1. IrPtAl₂ (P4/mmm), (110) surface, 6.1 Å thick: PBE specific surface energy 1.88 J m⁻²
2. ZrO2 (P42/nmc), (100) surface, 7.2 Å film: LDA (remark: doubtful: it includes the strain energy of another functional's geometry) specific surface energy 1.34 J m⁻² [observed: ZrO2 (tetragonal, P42/nmc): mean surface energy 0.9 J/m² (nanostructure, surface enthalpy, nanocrystalline samples, area from XRD crystallite size, oxide melt solution calorimetry)]
3. CdO (Fm3̄m), (001) surface, 9.4 Å thick: r2SCAN specific surface energy 0.77 J m⁻² [observed: CdO (Fm-3m): mean surface energy 0.5 J/m² (rough surface enthalpy from heat of dissolution of powder, heat of solution calorimetry)]
4. Ni₂Cu₃ (C2/m): PBE (remark: doubtful) near-Fermi-level density of states (DOS, window half-width ≈ 0.2 eV) 0.753 states/eV per atom
5. AuCuSn2 (R3), neutral Cu vacancy (site 3 of 3), 24-atom cell: SCAN near-Fermi-level density of states (DOS, window half-width ≈ 0.4 eV) 0.355 states/eV per atom
6. Ga5AlP3As3 (Pm), Si substituting for As (site 2 of 3), 1 in 6: PET-OMat-S (machine-learned potential) energy of substitution 1.36 eV
7. Ba₂SrNb₃O₉ (P3̄m1): PBEsol near-Fermi-level density of states (DOS, window half-width ≈ 0.4 eV) 0.239 states/eV per atom, mixing enthalpy with respect to Pm3̄m SrNbO₃ and Pm3̄m BaNbO₃ 1.665 meV atom⁻¹
8. rock-salt ScN: PBE (remark: doubtful: it includes the strain energy of another functional's geometry) formation energy per atom -1.93 eV atom⁻¹ [observed: formation enthalpy -285 kJ/mol (298 K)]
9. HfTiGe₂Si₂ (F222), tin incorporated on the silicon sublattice, Sn doping level: 8.33%: r2SCAN near-Fermi-level density of states (DOS, window half-width ≈ 0.4 eV) 0.338 states/eV per atom
10. Sc₂V (P6̄m2): PBEsol lattice constant a 4.692 Å, cell length c 2.995 Å, calculated density 4.096 g/cm³, average nearest-neighbor distance 2.804 Å, minimum distance between any two atoms 2.709 Å
11. Ba₃ZrNb₂O₉ (P3̄m1), bismuth incorporated on the niobium sublattice, Bi doping level: 25%: PBEsol near-Fermi-level density of states (DOS, window half-width ≈ 0.4 eV) 0.143 states/eV per atom
12. CoAl (R-3m), (10-10) surface, 6.3 Å film: PBE average nearest-neighbor distance 2.429 Å, distance between the top and bottom atomic planes of the slab 5.105 Å, minimum distance between any two atoms 2.413 Å
13. HfTiO₄ (P2₁), (001) surface, 5.0 Å thick: PBEsol specific surface energy 2.53 J m⁻²
14. Ga2Al3As5 (I-4m2), (100) surface, 8.1 Å film: PET-MAD-S 1.6+D3(BJ) (machine-learned potential) specific surface energy 0.92 J m⁻²
15. Sc6NiTe2 (P31m), Se substituting for Te, 1 in 6: PBEsol energy of substitution -0.48 eV
16. monoclinic HfO₂ (P2₁/c), (001) surface, 10.5 Å thick: PBEsol (remark: doubtful: the cells may differ in a second way, such as a distortion that only some of them made, so their differences needn't come from the stated change) ionization energy 7.22 eV
17. Na₃BSe₂S (Cc): r2SCAN (remark: doubtful) m_h* (harmonic average over directions) 1.851 m_0
18. GaAl₃AsSb₃ (R3m), neutral antimony-site vacancy (next to 1 Al and 3 Ga), 32 atoms per supercell, pure elements as reference: WC (remark: doubtful: it includes the strain energy of another functional's geometry) formation enthalpy 2.73 eV
19. rhombohedral GeTe, (112̄0) surface, 8.4 Å thick: PBE electron affinity (EA) 4.07 eV [observed: GeTe (R3m): electron affinity 4.2 eV (2e+20 carriers per cm³, from Al-Al2O3-GeTe junction, tunnelling)]
20. CaTi₂O₄ (Cmcm): PBEsol near-Fermi-level density of states (DOS, window half-width ≈ 0.4 eV) 0.414 states/eV per atom
21. YCo₂B₂ (I4/mmm), (101) surface, 13.3 Å thick: PBEsol work function φ 4.88 eV
22. LiNiOS (R3m), (112̄0) surface, 9.1 Å thick: PBE+U (remark: doubtful: it includes the strain energy of another functional's geometry) specific surface energy 0.29 J m⁻²
23. BaH₂ (Pnma), (100) surface, 6.6 Å thick: r2SCAN ionization energy 4.90 eV
24. NbWMo2S8 (Pmm2), neutral S vacancy (site 4 of 4), 24-atom cell, from the pure elements: SevenNet-l3i5 (machine-learned potential) (remark: doubtful: it includes the strain energy of another functional's geometry) formation enthalpy 2.14 eV